Simulation summary

Task: estimate the PBEsol result for w-AlN with 6.25% Ge and 2.08% compensating vacancies on the cation sublattice (stress-free, one quasi-random Al44Ge3N48 cell) (remark: not checked against measurements).
Answer: a lattice parameter 3.118 Å and lattice parameter c 4.990 Å

Task: estimate the r2SCAN+rVV10 result for Ba-doped polar orthorhombic ZrO₂ (Pca2₁) with Ba on 3.12% of cation sites and charge-compensating vacancies on 1.56% of O sites ((111) film at +3% biaxial strain, one quasi-random Zr31BaO63 cell) (remark: not checked against measurements).
Answer: a lattice parameter 5.361 Å, b-axis lattice constant 5.128 Å and lattice parameter c 5.157 Å

Q: What does PBEsol give for rutile TiO2 with 2 Ga for Ti and 2 Ta for Ti in 8 formula units (lowest arrangement found, stress-free, space group Cm, the ideal rutile cell's axes a ≤ b) (remark: not checked against measurements)?
A: The unit cell parameter a is 4.631 Å, the b-axis length is 4.631 Å, the c is 2.979 Å, the volume per formula unit is 31.95 Å³ and the maximum deviation from 90° of the angles between lattice vectors is 0.4 degrees.

Q: What does r2SCAN+rVV10 give for SrTiO₃ (perovskite) ((001) film clamped to the lattice of LaNiO3, space group I4cm, pseudocubic axes a ≤ b) (remark: not checked against measurements)?
A: The unit cell parameter a is 3.806 Å, the b-axis length is 3.806 Å, the c is 4.002 Å, the volume per formula unit is 57.96 Å³ and the mean octahedron–anion–octahedron bond angle is 169.2 degrees.

Q: What does r2SCAN give for Ga-doped polar orthorhombic ZrO₂ (Pca2₁) with Ga on 6.25% of cation sites and charge-compensating vacancies on 1.56% of O sites ((111) film at -1% biaxial strain, one quasi-random Zr30Ga2O63 cell) (remark: not checked against measurements; the polar phase is strongly distorted)?
A: The a lattice parameter is 5.273 Å, the b-axis lattice constant is 5.057 Å and the lattice parameter c is 5.084 Å.

Task: estimate the PBEsol result for rutile-phase TiO₂ doped substitutionally with 1 Ba in place of Ti and interstitially with 2 H per 16 formula units (lowest arrangement found, stress-free, space group P1, the ideal rutile cell's axes a ≤ b) (remark: not checked against measurements; the rutile cell is partly reconstructed; the rutile cell can't hold a distortion that may lower it).
Answer: unit cell parameter a 4.646 Å, b-axis length 4.783 Å, c 3.014 Å, volume per formula unit 33.41 Å³ and maximum deviation from 90° of the angles between lattice vectors 3.7 degrees

Q: What does PBEsol give for perovskite SrHfO₃ with 1 Mg_Hf and 2 Nb_Hf substitutions in 8 formula units (lowest arrangement found, stress-free, space group P-1, pseudocubic axes a ≤ b ≤ c) (remark: not checked against measurements)?
A: The unit cell parameter a is 4.036 Å, the b-axis length is 4.038 Å, the c is 4.046 Å, the volume per formula unit is 65.93 Å³, the mean octahedron–anion–octahedron bond angle is 158.5 degrees and the maximum deviation from 90° of the angles between lattice vectors is 0.3 degrees.

Task: estimate the PBEsol result for La-doped polar orthorhombic HfO₂ (Pca2₁) with La on 6.25% of cation sites and charge-compensating vacancies on 1.56% of O sites ((001) film at -3% biaxial strain, one quasi-random Hf30La2O63 cell) (remark: not checked against measurements).
Answer: a lattice parameter 5.101 Å, b-axis lattice constant 4.892 Å and lattice parameter c 5.202 Å

Q: What does LDA give for perovskite SrZrO3 (stress-free, space group Pnma, pseudocubic axes a ≤ b ≤ c) (remark: this method missed its lab check)?
A: The unit cell parameter a is 4.047 Å, the b-axis length is 4.059 Å, the c is 4.059 Å and the volume per formula unit is 66.68 Å³.

Q: What does LDA give for BaSnO₃ (perovskite) (stress-free, space group I4/mcm, pseudocubic axes a ≤ b ≤ c) (remark: this method missed its lab check; its symmetry isn't settled)?
A: The unit cell parameter a is 4.083 Å, the b-axis length is 4.083 Å, the c is 4.089 Å and the volume per formula unit is 68.18 Å³.

Task: estimate the r2SCAN+rVV10 result for Al₀.₇₅Sc₀.₂₅N with 12.5% cation-site Zr doping compensated by 4.17% cation-site vacancies in the layered-hexagonal (h-BN-type) phase, layers held planar (stress-free, one quasi-random Al28Sc12Zr6N48 cell) (remark: not checked against measurements).
Answer: a lattice parameter 3.458 Å and lattice parameter c 4.360 Å

Experiment gives Ni3Sn (P63/mmc) a = 5.295 Å (LT, XRD).
Q: What does PBEsol give for Ni3Sn (space group P63/mmc)?
A: The unit-cell parameter a is 5.2311 Å and the c is 4.1927 Å.